bare cubic TaN(100), distorted, reaction Ru(dmbd)(CO)3 → Ru(dmbd)(CO)2* + CO* (Ru(dmbd)(CO)3 = tricarbonyl(2,3-dimethylbutadiene)ruthenium), 1.54 nm² cell
functional: r2SCAN+rVV10
remark: this method missed its lab check on barriers; a lower path may exist; a structure isn't fully relaxed; an unconfirmed saddle; includes a rearrangement of the surface; its electronic state is in doubt; the adsorbed molecule has a nearly broken bond; the ideal slab's distortion is peculiar to this cell
activation barrier from the adsorbed state: 1.05 eV

bare Ru(0001), reaction MoO2(acac)2 → MoO2(acac)* + acac* (MoO2(acac)2 = bis(acetylacetonato)dioxomolybdenum), 1.57 nm² cell
functional: optB88-vdW//r2SCAN+rVV10
remark: r2SCAN+rVV10 missed its lab check on barriers; a bond of the adsorbed molecule is much longer than in the gas; a higher saddle may lie on the way; an unconfirmed saddle
activation barrier from the adsorbed state: 0.60 eV

β-Si3N4(0001) with 6.0 OH and 6.0 NH per nm², carrying the product of Mo(cht)(CO)3 → Mo(cht)(CO)2* + CO, reaction Mo(cht)(CO)2* + H2 → Mo(cht)(CO)(H2)* + CO, supercell area of 1.50 nm²
functional: ωB97M-V//r2SCAN+rVV10
remark: not checked against measurements; a lower path may exist; the precursor's own reaction is doubtful; the slab has a lower form
activation barrier from the adsorbed state: 1.43 eV
apparent activation energy relative to the separated reactants: 1.34 eV

amorphous HfO$_{2}$ surface with 6.7 OH per nm², after Ru(cymene)(chd) adsorption via H transfer from O-H* to chd, giving O-Ru(cymene)(chd·H)*, reaction Ru(cymene)(chd·H)* + H2 → RuH(cymene)(chd·H)* + H* (with that H on an atom that held the fragment), supercell area of 1.19 nm²
functional: rev-vdW-DF2//r2SCAN+rVV10
remark: not checked against measurements; a lower path may exist; one patch of a glass that a learned potential made
activation barrier from the adsorbed state: 1.59 eV
apparent activation energy relative to the separated reactants: 1.48 eV

bare Rh(111) surface, reaction Ru(EtCp)2 → C14H17Ru* + H* (by C-H scission; Ru(EtCp)2 = bis(ethylcyclopentadienyl)ruthenium) at a full inhibitor layer of (dimethylamino)trimethylsilane (bound by SiMe3(NMe2) → SiC5H14N* + ½ H2; 2.0 per nm²), supercell area of 0.99 nm²
functional: r2SCAN+rVV10
remark: not checked against measurements; crowded by its periodic images; r2SCAN+rVV10's magnetism here may be an artefact
activation barrier from the adsorbed state: 1.06 eV

Cu(100) carrying one Cl per two surface atoms in fourfold hollows, c(2×2) ordered, reaction Cl* + MoO2Cl2 → MoO2Cl3* (bound by one of its O in the place of that Cl), supercell area of 1.01 nm²
functional: r2SCAN+rVV10
remark: this method missed its lab check on barriers; a higher saddle may lie on the way; the saddle may be that of another motion
activation barrier from the adsorbed state: 0.80 eV
apparent activation energy relative to the separated reactants: 0.37 eV

2×1-reconstructed Ge(100) with both atoms of each dimer terminated by one H apiece, reaction Ge-H* + SiHCl3 → Ge-SiHCl2* + HCl, supercell area of 1.28 nm²
functional: r2SCAN+rVV10
remark: this method missed its lab check on barriers
activation barrier from the adsorbed state: 1.73 eV
apparent activation energy relative to the separated reactants: 1.41 eV

bare Mo(110) surface, reaction C3H4F3S* → C3H3F3 + SH* at a full inhibitor layer of CF3C2H4SH (bound by CF3C2H4SH → C3H4SF3* + ½ H2; 5.9 per nm²), supercell area of 1.54 nm²
functional: r2SCAN+rVV10
remark: this method missed its lab check on layers' densities and losses; from a constrained structure, not a true saddle; the products lie above the transition state; the saddle may be that of another motion
activation barrier: 1.17 eV

AlN(0001), with NH2 on three in four of the top Al atoms and NH3 on the rest, carrying the product of Ru(PhEt)(Et-chd) → Ru(PhEt)* + Et-chd, reaction Ru(PhEt)* + H2 → Ru(H2)* + PhEt (with the co-reactant's H-H bond parted), supercell area of 1.00 nm²
functional: optB88-vdW//r2SCAN+rVV10
remark: not checked against measurements; a higher saddle may lie on the way; a lower path may exist; includes a rearrangement of the surface; the polar slab has an unscreened field; the precursor's own reaction is doubtful
activation barrier from the adsorbed state: 0.86 eV

amorphous MoO3 with 4.1 OH per nm² (a model of molybdenum's native oxide), reaction C6H6N* + H2 → aniline + H* at a full inhibitor layer of aniline (bound by aniline + OH* → C6H6N* + H2O; 2.7 per nm²), 1.46 nm² cell
functional: rev-vdW-DF2//r2SCAN+rVV10
remark: r2SCAN+rVV10 missed its lab check on layers' densities and losses; a lower path may exist; a structure isn't fully relaxed; one patch of a glass that a learned potential made
activation barrier from the adsorbed state: 1.85 eV
apparent activation energy relative to the separated reactants: 1.78 eV

amorphous WO3 with 4.1 OH per nm² (a model of tungsten's native oxide), carrying the product of O-H* + RuCp2 → O-Ru(C5H5)* + CpH, reaction Ru(C5H5)* + H2 → RuH(C5H5)* + H* (with that H on an atom that held the fragment), supercell area of 1.46 nm²
functional: r2SCAN+rVV10
remark: not checked against measurements; one patch of a glass that a learned potential made; the path was followed in a higher electronic state; the precursor's own reaction is doubtful
activation barrier from the adsorbed state: 1.16 eV
apparent activation energy relative to the separated reactants: 1.08 eV
ΔE$_{r}$ for forming the adsorbed products from the non-interacting reactants: 0.83 eV

amorphous Al$_{2}$O$_{3}$ with 7.2×10¹⁴ OH/cm², reaction butanal → butanal* (bound by its C and its O, with one of the surface's OH pulled off it and onto the C in the product's settled form), supercell area of 1.11 nm²
functional: HSE06-D3(BJ)//r2SCAN+rVV10
remark: r2SCAN+rVV10 missed its lab check on barriers; includes a surface proton's move; one patch of a glass that a learned potential made; the slab has a lower form
activation barrier from the adsorbed state: 1.45 eV

dehydrated amorphous SiO$_{2}$ with 1.4 free OH groups per nm² and strained, exposed Si atoms, reaction [C6H5N]H* + Ru(EtCp)2 → [C6H5N]Ru(EtCp)* + EtCpH (Ru(EtCp)2 = bis(ethylcyclopentadienyl)ruthenium) at a full inhibitor layer of aniline (bound by aniline → C6H6N* + H*; 1.4 per nm²), less one molecule per cell,, supercell area of 1.45 nm²
functional: optB88-vdW//r2SCAN+rVV10
remark: not checked against measurements; crowded by its periodic images; one patch of a glass that a learned potential made; the slab has a lower form
activation barrier from the adsorbed state: 2.92 eV

clean (100)-oriented TiN surface, reaction [C2H5S]* + Ru(tmm)(CO)3 → [C2H5S]Ru(tmm)(CO)2* + CO (Ru(tmm)(CO)3 = tricarbonyl(trimethylenemethane)ruthenium) at a full inhibitor layer of diethyl disulfide (bound by Et2S2 → 2 C2H5S*; 2.8 per nm²), supercell area of 1.78 nm²
functional: rev-vdW-DF2//r2SCAN+rVV10
remark: not checked against measurements; a higher saddle may lie on the way; from a constrained structure, not a true saddle; its electronic state is in doubt
activation barrier from the adsorbed state: 2.71 eV

silicon (100)-(2×1) surface in which every dimer carries one OH group and one hydrogen atom (OH always on the same side of the row), reaction O-[C3H9Si]* + MoCl5 → O-MoCl4* + [C3H9Si]Cl at a full inhibitor layer of (dimethylamino)trimethylsilane (bound by SiMe3(NMe2) + H* → SiC3H9* + C2H7N; 3.4 per nm²), less one molecule per cell,, supercell area of 1.18 nm²
functional: HSE06-D3(BJ)//r2SCAN+rVV10
remark: not checked against measurements; an electron may have moved between the precursor and the surface; an unconfirmed saddle; its electronic state is in doubt
activation barrier from the adsorbed state: 2.20 eV

clean (110)-oriented NiAl surface, reaction MoO2Cl2 → MoO2Cl2* (between the inhibitors) at a full inhibitor layer of butanethiol (bound by BuSH → C4H9S* + ½ H2; 6.5 per nm²), less one molecule per cell,, supercell area of 0.92 nm²
functional: rev-vdW-DF2//r2SCAN+rVV10
remark: not checked against measurements; the adsorbed precursor is ionized, so this holds only at about one per cell; the reference layer relaxed to a lower form; the top may be a constrained point on the way into the layer
activation barrier from the adsorbed state: 0.94 eV